First-principles data

[PBE] CrBr2Cl, two-dimensional (2D) nanosheet: IP = 6.2 eV
[r²SCAN] NiPdCoFe3(010) (space group Cm), 3.6 Å thick layer: average DOS within approximately ±0.2 eV of the Fermi level = 0.858 states/eV per atom, spin polarization near the Fermi level = -71.63 %, largest single-site spin moment (m_max) = 3.176 μ_B
[PET-OMat-S (machine-learned potential)] Cd2HgSe3 (space group P3m1): ΔHf = -0.5 eV atom⁻¹
[LAK] SnSi2CGe2 (space group P1), Bi substituting for Sn (next to 2 C and 2 Ge), 1/6 substitution (remark: doubtful: it includes the strain energy of another functional's geometry): substitutional energy = 0.2 eV
[PBE+rVV10L] delta-WN (space group P-6m2), (11-20) surface, 14.3 Å film: average DOS within approximately ±0.2 eV of the Fermi level = 0.524 states/eV per atom
[PBEsol] CdCr2Se4 (space group I41/amd), In substituting for Cd, 1 in 4 (remark: doubtful: the moment doesn't fit the electron count, so bands are partly filled on this k-mesh): total spin moment ms of the cell = 23.89 μ_B, largest single-site spin moment (m_max) = 2.969 μ_B
[PBE] hcp Ni(0001) (space group P63/mmc), 18.4 Å thick layer: ⟨dNN⟩ = 2.476 Å, distance between the top and bottom atomic planes of the slab = 16.29 Å, minimum interatomic distance = 2.470 Å
[r²SCAN] SnGe6Si (space group P3m1), Ga substituting for Si, 1 in 4: lattice parameter along the a axis = 4.056 Å, c-axis length = 13.44 Å, mean dopant-site bond length (CN = 4) = 2.447 Å, ΔV_atom/V_atom = 0.217 %
[PBE+D3(BJ)] SnZrTe4 (space group P3m1), neutral O in an interstitial position, supercell size: 24 atoms: largest host-atom relaxation distance = 1.184 Å
[PBEsol0] SnSiGe2O8 (space group P-1): calculated bandgap = 3.6 eV
[r²SCAN] beta-NaS(11-20), 4.5 Å thick layer: conduction band minimum below the vacuum level = 1.8 eV
[LDA] Mg2SiGeO6 (space group R3): bulk elastic modulus = 204 GPa
[PBE+D3] Si2CN4 (space group Aea2): calculated minimum direct band gap = 4.440 eV
[r²SCAN+rVV10] 2H-WSSe (space group P63mc), sheet, 3 layers: energy of cleavage = 0.4 J m⁻²
[HSEsol] Zn3Be2S2Te3 (space group Cm): calculated bandgap = 1.3 eV
[HSE06@PBE] BaSeO3(010) (space group P21/m), 8.5 Å thick layer: IP = 7.0 eV
[r²SCAN] Co2Li (space group P63/mmc), neutral Li-on-Co antisite defect (site 1 of 2), Li-rich limit, 36-atom supercell (remark: doubtful: it includes the strain energy of another functional's geometry): E_f = 1.0 eV
[PBE+D3] Ga2AlP3 (space group P3m1), (11-20) surface, 5.8 Å film: IP = 5.4 eV
[MACE-MPA-0 (machine-learned potential)] Pb3SnTe4 (space group Pm-3m): Hill shear modulus = 20.55 GPa, modulus of elasticity (Hill average) = 52.33 GPa, largest normal-mode wavenumber at the simulation cell's Brillouin-zone center = 71.94 cm⁻¹, Poisson's ratio (Hill) = 0.273, longitudinal wave velocity of the polycrystalline aggregate = 2.969 km s⁻¹, polycrystalline shear wave velocity = 1.659 km s⁻¹
[vdW-DF-cx] wurtzite LiCl(11-20), 11.8 Å thick layer: conduction band minimum below the vacuum level = 1.6 eV
[AM05] AlZr2N MAX phase(10-10), 5.6 Å thick layer: average DOS within approximately ±0.2 eV of the Fermi level = 0.733 states/eV per atom
[PBEsol] Nb2CSn MAX phase: average DOS within approximately ±0.4 eV of the Fermi level = 0.485 states/eV per atom
[PBEsol] HfSe2 (space group P21/c): minimum interatomic distance = 2.605 Å
[WC] cuprite-type Ag2O(111), 10.9 Å thick layer: conduction band minimum below the vacuum level = 4.6 eV